Computed values

LAK on r2SCAN geometries run on amorphous 1:1:2 indium-gallium-zinc oxide, In atom (neighbours O at 2.12, 2.12, 2.31 and 2.32 Å; nearest metal Zn at 3.01 Å; 1.96 Å from the defect) with the most spin in its sphere at an O vacancy holding one H (charge 0; as H on metal; the missing O was bonded to 2 In and 2 Zn; nearest metals In at 2.0 Å, Zn at 2.1 Å, In at 2.2 Å, Zn at 2.2 Å and Zn at 3.5 Å) (remark: not checked against measurements; a learned potential made the glass; the isotropic part lacks core polarization; this form is never the stable one in HSE06) finished: a_iso(¹¹⁵In) = 6120 MHz, weakest principal hyperfine coupling to the indium-115 nucleus = 6015 MHz, intermediate-magnitude principal value of the ¹¹⁵In hyperfine tensor = 6017 MHz, ¹¹⁵In hyperfine interaction along the principal axis of strongest coupling = 6327 MHz
LAK on r2SCAN geometries run on amorphous InGaZnO4 of low density (5.53 g/cm³), In atom (neighbours O at 2.07, 2.13, 2.13, 2.14 and 2.20 Å; nearest metal In at 3.21 Å; 2.72 Å from the defect) at an O vacancy with one H 2.6 Å away (charge 0; as H on metal; the missing O was bonded to 4 In; the metals nearest to the vacant site are In at 2.1 Å, In at 2.2 Å, In at 2.6 Å, In at 2.7 Å and Ga at 3.6 Å) (remark: not checked against measurements; a learned potential made the glass; the isotropic part lacks core polarization; this form is never the stable one in HSE06) finished: a_iso(¹¹⁵In) = -17.2 MHz, weakest principal hyperfine coupling to the indium-115 nucleus = -16.6 MHz, intermediate-magnitude principal value of the ¹¹⁵In hyperfine tensor = -17.2 MHz, ¹¹⁵In hyperfine interaction along the principal axis of strongest coupling = -17.8 MHz
HSE06 on r2SCAN geometries run on amorphous In-Ga oxide (In:Ga = 1:5), In atom (neighbours O at 2.08, 2.09, 2.15, 2.23, 2.38 and 2.40 Å; nearest metal Ga at 2.96 Å; 6.86 Å from the defect) at an O vacancy holding one H (charge 0; as H on metal; the missing O was bonded to 3 Ga; nearest metals Ga at 2.1 Å, Ga at 2.3 Å, Ga at 2.5 Å, Ga at 3.2 Å and In at 3.4 Å) (remark: not checked against measurements; a learned potential made the glass; this method's Ga and In couplings were 30 to 70% too small in two measured radicals; the isotropic part lacks core polarization; this form is never the stable one in HSE06) finished: a_iso(¹¹⁵In) = 43.4 MHz, weakest principal hyperfine coupling to the indium-115 nucleus = 42.8 MHz, intermediate-magnitude principal value of the ¹¹⁵In hyperfine tensor = 42.9 MHz, ¹¹⁵In hyperfine interaction along the principal axis of strongest coupling = 44.6 MHz
r²SCAN run on amorphous indium zinc oxide with an atomic In:Zn ratio of 2:1, In atom (neighbours O at 2.07, 2.18, 2.18, 2.20 and 2.32 Å; H at 2.00 Å; nearest metal In at 3.06 Å; 2.0 Å from the defect) at an O vacancy holding one H (charge 0; as H on metal; the missing O was bonded to 3 In; nearest metals In at 1.8 Å, In at 2.3 Å, In at 2.3 Å, Zn at 3.1 Å and In at 3.5 Å) (remark: not checked against measurements; a learned potential made the glass; it may ionize in a larger cell; this method's Ga and In couplings were 30 to 70% too small in two measured radicals; the isotropic part lacks core polarization; this form is never the stable one in HSE06) finished: a_iso(¹¹⁵In) = 310 MHz, weakest principal hyperfine coupling to the indium-115 nucleus = 288 MHz, intermediate-magnitude principal value of the ¹¹⁵In hyperfine tensor = 292 MHz, ¹¹⁵In hyperfine interaction along the principal axis of strongest coupling = 351 MHz
r²SCAN run on amorphous In-Ga-Zn oxide (In:Ga:Zn = 2:3:1), In atom (neighbours O at 2.07, 2.12 and 2.16 Å; H at 1.97 Å; nearest metal Ga at 2.99 Å; 1.79 Å from the defect) at an O vacancy with one H 2.3 Å away (charge 0; as H on metal; the missing O was bonded to 2 In and 1 Ga; the metals nearest to the vacant site are Ga at 1.7 Å, In at 1.8 Å, In at 2.5 Å, Ga at 2.9 Å and Zn at 3.1 Å) (remark: not checked against measurements; a learned potential made the glass; this method's Ga and In couplings were 30 to 70% too small in two measured radicals; the isotropic part lacks core polarization; this form is never the stable one in HSE06) finished: a_iso(¹¹⁵In) = 1297 MHz, weakest principal hyperfine coupling to the indium-115 nucleus = 1244 MHz, intermediate-magnitude principal value of the ¹¹⁵In hyperfine tensor = 1254 MHz, ¹¹⁵In hyperfine interaction along the principal axis of strongest coupling = 1394 MHz
HSE06 on r2SCAN geometries run on amorphous In-Ga-Zn oxide (In:Ga:Zn = 3:1:1), In atom (neighbours O at 2.11, 2.14, 2.15, 2.17 and 2.21 Å; nearest metal In at 3.14 Å; 5.03 Å from the defect) at an O vacancy holding one H (charge 0; as H on metal; the missing O was bonded to 1 In and 3 Zn; nearest metals Zn at 2.0 Å, Zn at 2.0 Å, In at 2.2 Å, Zn at 2.8 Å and In at 3.0 Å) (remark: not checked against measurements; a learned potential made the glass; it may ionize in a larger cell; this method's Ga and In couplings were 30 to 70% too small in two measured radicals; the isotropic part lacks core polarization; this form is never the stable one in HSE06) finished: a_iso(¹¹⁵In) = 116 MHz, weakest principal hyperfine coupling to the indium-115 nucleus = 112 MHz, intermediate-magnitude principal value of the ¹¹⁵In hyperfine tensor = 112 MHz, ¹¹⁵In hyperfine interaction along the principal axis of strongest coupling = 122 MHz
r²SCAN run on amorphous In-Ga oxide (In:Ga = 1:2), In atom (neighbours O at 2.12, 2.13, 2.15, 2.15, 2.31 and 2.33 Å; nearest metal Ga at 3.11 Å; 4.89 Å from the defect) at an O vacancy (charge +1; the missing O was bonded to 1 In and 2 Ga; nearest metals Ga at 1.6 Å, In at 1.8 Å, Ga at 2.6 Å, Ga at 3.3 Å and In at 3.4 Å) (remark: not checked against measurements; a learned potential made the glass; this method's Ga and In couplings were 30 to 70% too small in two measured radicals; the isotropic part lacks core polarization; this form is never the stable one in HSE06) finished: a_iso(¹¹⁵In) = 41.7 MHz, weakest principal hyperfine coupling to the indium-115 nucleus = 39.8 MHz, intermediate-magnitude principal value of the ¹¹⁵In hyperfine tensor = 40.2 MHz, ¹¹⁵In hyperfine interaction along the principal axis of strongest coupling = 45.1 MHz